## fluorinated β-Ga2O3(010) with 11.6 F/nm², ligand transfer F* + SiBr(CH3)3 → Br* + SiF(CH3)3, which hands Br to a top Ga atom (originally bonded to 3 F and 2 O), 1.37 nm² surface cell
rev-vdW-DF2//r2SCAN+rVV10 results
remark: r2SCAN+rVV10 missed its lab check on barriers; a more strongly bound state lies off this path; the ligand ends on another atom; the surface is metastable, as it has a lower form
overall energy barrier, desorption included (largest energy rise from any state to any later state): 0.47 eV

## fluorinated m-ZrO2(-111) with 18.0 F/nm², ligand transfer F* + TiCl4 → Cl* + TiFCl3, which hands Cl to a top Zr atom (originally bonded to 5 F and 3 O; already with 2 Cl in place of as many F), 1.33 nm² surface cell
RPBE//r2SCAN+rVV10 results
remark: r2SCAN+rVV10 missed its lab check on barriers; a lower path may exist; other bonds change too; the ligand ends on another atom; the saddle covers only part of the step; the starting surface has a lower form; the surface is metastable, as it has a lower form
overall energy barrier, desorption included (largest energy rise from any state to any later state): 1.38 eV